Simulation summary

RPBE//rev-vdW-DF2 run on CH₃CH(CH₃)OH* → CH₃CH(CH₂)OH* + H* on Ir(111) with 2.5 Me-amd per nm², 1.61 nm² cell, Me-amd: N,N'-dimethylacetamidinate (remark: the reactant is unbound in this method, so this means little) finished: activation barrier from the adsorbed reactant = 1.33 eV
harmonic transition-state theory on optB88-vdW//rev-vdW-DF2 run on dissociation of adsorbed Ru(acac)2(CO)₂ into Ru(acac)(CO)₂* and acac* on ruthenium(0001) bearing a C₂H₅ precoverage of 4.4 nm⁻², 1.59 nm² cell, acac: acetylacetonate (remark: the same calculation in rev-vdW-DF2 missed its lab check on clean surfaces' barriers; the layer rearranges into a higher form than its reference, and a lower one may exist; the search may have missed a lower arrangement of the layer; a lower path may have been missed; any barrier to entering the layer is left out; may be too fast, as any rise to the separated fragments isn't counted) finished: log10 of the reaction probability per collision from the gas (300 °C, if the layer doesn't block it) = -5.1
DD-PBE0 on HSE06 geometries run on monoclinic HfO₂ [P2₁/c], niobium at the hafnium position adjacent to an oxygen monovacancy, charge 0, spin 1/2, on the O site with 4 Hf at a mean 2.20 Å, about C1 symmetry, nucleus: Hf with 6 O at 2.03 to 2.24 Å, 3.41 Å from the atom with the most spin (remark: hardly checked against measurements for such a metal; the isotropic part lacks core polarization) finished: isotropic ¹⁷⁷Hf hyperfine coupling a = -11.0 MHz, axial ¹⁷⁷Hf hyperfine coupling b (A∥ = a + 2b) = 0.88 MHz
r2SCAN run on non-crystalline Ga-Zn oxide of metal composition Ga:Zn = 1:2, O atom (bonded to 1 Ga and 3 Zn; 3.41 Å from the defect) at an O vacancy (charge +2; the missing O was bonded to 3 Zn; nearest metals Zn at 2.1 Å, Zn at 2.7 Å, Zn at 2.7 Å, Ga at 3.2 Å and Zn at 3.3 Å) (remark: such values missed their lab check; a learned potential made the glass; includes a lasting rearrangement of the glass; the sign means little, as η is near 1) finished: quadrupole coupling C_Q of ¹⁷O = 1.38 MHz, field-gradient asymmetry η = 0.98
TASK on r²SCAN+rVV10 geometries run on substitutionally Ta-doped HfS₂ (P-3m1, 4.17% of Hf sites, 6.2×10²⁰ cm⁻³), bulk, supercell with neutral dopants, fixed undoped r2SCAN+rVV10 lattice, Wyckoff site symmetry -3m, spin-orbit coupling omitted (remark: not checked against measurements; another form is close in energy, and other methods may prefer it) finished: magnetic moment per dopant = 1 μB, magnetic moment on Ta = 0.54 μB, magnetic moment on Ta's neighbors = -0.05 μB
r2SCAN run on amorphous In-Ga-Zn oxide (In:Ga:Zn = 1:1:2), O atom (bonded to 4 Zn; 3.55 Å from the defect) at interstitial H (charge -1; as a hydroxyl; nearest metals Zn at 2.5 Å, Ga at 2.5 Å, Zn at 2.6 Å, Ga at 2.7 Å and Zn at 2.8 Å) (remark: not checked against measurements; a learned potential made the glass; metals trap two of the electrons, and in HSE06 such forms are almost never as stable as charge +1; includes a lasting rearrangement of the glass; without the cell's charged background, about 0.2 eV higher per unit of positive charge; with the core hole its sign may differ) finished: initial-state O 1s binding-energy shift (relative to its element's mean in the defect-free film) = -0.25 eV, initial-state O 1s binding-energy shift (relative to the same atom without the defect) = 0.03 eV
PBEsol ΔSCF on HSE06 geometries run on heterostructure of SiO₂ on 4H-SiC with (11̄00) substrate orientation, O atom (bonded to 2 Si at 1.60 to 1.61 Å with an angle of 148°; 4.8 Å from the defect's centre; 2.5 Å into the amorphous SiO2 from the interface) at an O vacancy (charge 0; 5.4 Å into the amorphous SiO2 from the interface) in a stack (remark: atoms' shifts narrowly missed their lab check; one small model of the interface) finished: core-level O 1s binding-energy shift (relative to the same atom without the defect) = -0.07 eV, initial-state part of the O 1s shift (relative to the same atom without the defect) = -0.04 eV, final-state (screening) part of the O 1s shift (relative to the same atom without the defect) = -0.03 eV
r2SCAN run on non-crystalline In-Zn oxide of metal composition In:Zn = 5:1, O atom (bonded to 3 In; 2.98 Å from the defect) at interstitial H (charge -1; as H on metal; nearest metals In at 1.9 Å, In at 2.0 Å, In at 2.9 Å, Zn at 3.1 Å and Zn at 3.4 Å) (remark: such values missed their lab check; a learned potential made the glass; usually not the lowest form at this charge) finished: quadrupole coupling C_Q of ¹⁷O = 5.33 MHz, field-gradient asymmetry η = 0.27
HSE06 on r²SCAN geometries run on non-crystalline In-Zn oxide of metal composition In:Zn = 1:3, In atom (bonded to 6 O at 2.14 to 2.32 Å), defect-free, melt-quenched sample 7 (remark: such values missed their lab check, which had only other elements; a learned potential made the glass) finished: quadrupole coupling C_Q of ¹¹⁵In = 91 MHz
r2SCAN run on orthorhombic TiSi [Pnma], I bound to the Ti vacancy, I surrounded by 6 Si and 4 Ti, with matrix Si pushed off the lattice sites (remark: rough, from a coarse k-mesh) finished: relaxation volume = 14.1 Å³
DD-PBE0 on HSE06 geometries run on wurtzite GaN [P63mc], Be on Ga's site next to Ca on Ga's site, charge -1, spin 1/2, about C1 symmetry, nucleus: Ga with 4 N at 1.94 to 1.96 Å, 4.46 Å from the atom with the most spin (remark: the isotropic part lacks core polarization) finished: isotropic ⁶⁹Ga hyperfine coupling a = 21.1 MHz, axial ⁶⁹Ga hyperfine coupling b (A∥ = a + 2b) = 7.54 MHz
LAK ΔSCF on r²SCAN geometries run on a-In–Ga–Zn–O with cation ratio In:Ga:Zn = 2:3:1, Ga atom (neighbours O at 1.81, 1.87 and 1.89 Å; H at 1.61 Å; nearest metal Zn at 3.01 Å; 1.61 Å from the defect) at an O vacancy holding one H (charge +1; as H on metal; the missing O was bonded to 2 In, 1 Ga and 1 Zn; nearest metals Ga at 2.1 Å, In at 2.2 Å, Zn at 2.3 Å, In at 2.9 Å and Ga at 3.5 Å) (remark: not checked against measurements; a learned potential made the glass; without the cell's charged background, about 0.2 eV higher per unit of positive charge) finished: core-level Ga 2p binding-energy shift (relative to its element's mean in the defect-free film) = -0.60 eV
r2SCAN run on Ga₂O₃ in the amorphous phase, O atom (bonded to 3 Ga; to 4 Ga without the defect; 3.96 Å from the defect) at an O vacancy with one H 2.5 Å away (charge -1; as H on metal; the missing O was bonded to 3 Ga; the metals nearest to the vacant site are Ga at 1.1 Å, Ga at 1.6 Å, Ga at 2.5 Å, Ga at 3.1 Å and Ga at 3.4 Å) (remark: not checked against measurements; a learned potential made the glass; metals trap two of the electrons; without the cell's charged background, about 0.2 eV higher per unit of positive charge; with the core hole its sign may differ) finished: initial-state O 1s binding-energy shift (relative to its element's mean in the defect-free film) = -0.58 eV, initial-state O 1s binding-energy shift (relative to the same atom without the defect) = -0.15 eV
RPBE on r²SCAN geometries run on V on Hf's site in amorphous Hf41Si11N48, mean over sites (remark: not checked against measurements; a learned potential made the glass) finished: substitution energy (against bulk V and bulk Hf) = 1.67 eV
rev-vdW-DF2//r²SCAN+rVV10 run on adsorbate-free Ni(100), etch step SF6(g) → 2 F (each on 2 Ni) + SF4 (on 2 Ni), where the SF4 is held only through its F, with no bond from its S to the surface (SF6 breaking its S-F bond), in-plane supercell area: 0.96 nm2 (remark: not checked against measurements) finished: activation barrier (from the adsorbed state) = 0.19 eV, transition-state energy (relative to the separated reactants) = 0.01 eV, reverse barrier = 2.61 eV, overall barrier (largest rise from any state to a later one) = 0.19 eV
r2SCAN run on C-type Y₂O₃, hafnium at the yttrium position adjacent to hydrogen in an interstitial position, charge 0, on the Y site with 6 O at 2.28 Å, atom: O with 1 Hf at 2.14 Å and 3 Y at 2.28 to 2.37 Å, 2.1 Å from the defect finished: Bader charge of O (ground state) = -1.44 e, change in the Bader charge of O (from the perfect crystal) = 0.03 e